Simulation summary

Formula	Case	Method	Result
[Ce(C5H7O2)(OH)(H2O)5]⁺ dissolved in water	dodecahedral, doublet, ligand bound by 2 carbonyl O; ligand, in any protonation state: acetylacetonate	ωB97M-V/SMD//B3LYP-D4 with no outer waters	HOMO energy -8.289 eV; LUMO energy level (E_LUMO, potentially a diffuse state) 0.339 eV; implicit-solvent free energy of solvation -329.0 kJ mol⁻¹; μ (center-of-mass origin) 6.35 D
neutral complex [Al(C6H6NO6)(H2O)2] in water	octahedral, singlet, ligand bound by 1 amine N and 3 carboxyl O; ligand, in any protonation state: nitrilotriacetate	ωB97M-V/SMD//B3LYP-D4 with no outer waters	HOMO energy -10.264 eV; LUMO energy level (E_LUMO, potentially a diffuse state) 0.570 eV; implicit-solvent free energy of solvation -259.6 kJ mol⁻¹; dipole moment 14.00 D
aqueous [Sn(HO2)(OH)5]²⁻	octahedral, singlet, ligand bound by 1 O, protonated at O; ligand, in any protonation state: peroxide	ωB97M-V/SMD//B3LYP-D4 with no outer waters	HOMO energy -8.775 eV; LUMO energy level (E_LUMO, potentially a diffuse state) 0.635 eV; implicit-solvent free energy of solvation -898.4 kJ mol⁻¹; μ (center-of-mass origin) 6.50 D
[VO4]3- in aqueous media	T-4 geometry, singlet spin state	ωB97M-V/SMD//B3LYP-D4 with no outer waters	HOMO energy -8.470 eV; LUMO energy level (E_LUMO, potentially a diffuse state) 1.211 eV; implicit-solvent free energy of solvation -2110.1 kJ mol⁻¹; μ (center-of-mass origin) 0.01 D